Computed values

r²SCAN, from the optical spectrum predicts that Na3PdC2 (R-3m) has a free-carrier plasma energy of 3.18 eV.

r²SCAN gives Ir₃Ge (I4/mcm) a mass density of 18.89 g/cm³, an energy relative to competing phases of 71 meV atom⁻¹, an E_coh per atom of 6.41 eV atom⁻¹ and an electronic DOS g(EF) of 0.58 per eV per atom.

r²SCAN+U+rVV10 gives ordered Cs₀.₂₅K₀.₇₅FeSiO₄ (P2₁) a theoretical band gap in the presence of spin-orbit coupling of 3.18 eV.

HSEsol predicts that Al₃ZnAs₃S (Pmn2₁) has a theoretical VBM–CBM gap of 2.33 eV.

r²SCAN gives Y2ZrN3 (P-3m1) a mass density of 6.33 g/cm³, an energy relative to competing phases of 6 meV atom⁻¹, an E_coh per atom of 6.68 eV atom⁻¹ and an electronic DOS g(EF) of 0.18 per eV per atom.

r²SCAN with the gap of HSE06, with independent particles gives Sc3PtAu2Si2Sb (Imm2) (gap: HSE06) an absorber thickness for OD = 3 at λ = 193 nm of 54 nm, a film n at 193 nm of 1.82 and a k_film(193 nm) of 1.97.

PBEsol predicts that NbTiC₂ (P4/mmm) has a mass density of 6.52 g/cm³, an energy relative to competing phases of 7 meV atom⁻¹ and an electronic DOS g(EF) of 0.32 per eV per atom.

PBEsol gives BeOsTa₄Si₂ (I4/mcm) a mean atomic volume of 14.7 Å³/atom.